Calculations on BaMg2PAs [P4mm] with DFT (PBEsol) yield an electron band mass of 0.35 m_0. Calculations on Lu2Ge2O5 [P-3m1] with DFT (PBEsol) yield an electron band mass of 0.38 m_0. With DFT (PBE), we obtain for CdHg5Te6 [C2] (biaxial ε∥ = +3%, (001) plane) an electron band mass of 0.38 m_0. With DFT (PBE), we obtain for SrGe6N8 [Imm2] (lattice fixed to that of SrSi6N8) an electron band mass of 1.15 m_0. With DFT (PBEsol), we obtain for Ge2Si3 [R3m] an electron band mass of 0.28 m_0. Calculations on Cd3Sc2O6 [R3m] with DFT (PBEsol) yield an electron band mass of 0.26 m_0. With DFT (PBE), we obtain for TaNb3N4 [Pmm2] (under uniaxial strain of +1.5% in the [010] direction) (remark: doubtful) an electron band mass of 0.50 m_0. Calculations on t-lanthanum vanadate (+3% biaxial (100) strain at constant perpendicular cell length) with r2SCAN meta-GGA yield an electron band mass of 1.28 m_0. Calculations on CdZn3S3Te [P3m1] with DFT (PBEsol) (remark: doubtful: the gap is so narrow that the bands may be inverted) yield an electron band mass of 0.12 m_0. With DFT (PBEsol), we obtain for GaScO3 [C2/m] an electron band mass of 1.15 m_0. Calculations on HZO [Pmmn] (uniaxially strained by +1% along [100], zero transverse strain) with DFT-LDA yield an electron band mass of 0.83 m_0. Calculations on GaAl3O6 [Cm] (+2% uniaxial strain along [100]) with DFT (PBE) yield an electron band mass of 0.35 m_0.